DFT results

VPtNi in Pmmm, (110) surface, 4.3 Å film by MACE-MPA-0 (machine-learned potential) -> surface formation energy 1.73 J m-2
YInAl$_6$O$_{12}$ in P1, No. 1 by MACE-MPA-0 (machine-learned potential) -> B$_0$ 156 GPa
NbMnC in Pnc2, No. 30, boron incorporated on the carbon sublattice ($\mathrm{B_{C}}$) (next to 2 Mn and 4 Nb), 1/8 substitution by HSE06 hybrid DFT -> net spin magnetic moment per cell 20.49 μB, largest local spin magnetic moment μ$_{spin}$ 3.106 μB
(100) D022-TiGa$_3$ surface, 7.5 Å thick layer by DFT-LDA (remark: doubtful: it includes the strain energy of another functional's geometry) -> surface formation energy 1.81 J m-2
trigonal selenium in P3$_1$21, No. 152, substitutional phosphorus impurity ($\mathrm{P_{Se}}$), 1/27 substitution by r2SCAN+D3(BJ) -> calculated widest gap in the density of states around E$_F$ 0.613 eV, calculated energy separation between the highest filled and lowest empty states 0.000 eV [expt.: undoped Se (grey (trigonal), P3121): band gap = 1.8 eV]
Cd3ZnS4 in P-43m, Li substituting for Zn, 1 in 4 by r2SCAN meta-GGA -> cell parameter a 5.763 angstrom, ⟨d$_{NN}$⟩ (dopant site, 4-fold coordination) 2.429 angstrom, per-atom volume change ΔV/V$_0$ 0.137 %
WMoC in P2$_1$2$_1$2, No. 18, neutral missing tungsten atom ($\mathrm{v_{W}}$), periodic cell with 24 atoms by DFT (PBE) -> DOS within ~0.4 eV of E$_F$ 0.506 states/eV per atom
YScIn4Al2N8 in Fmm2 by DFT (PBE) -> volume 12.0 Å³/atom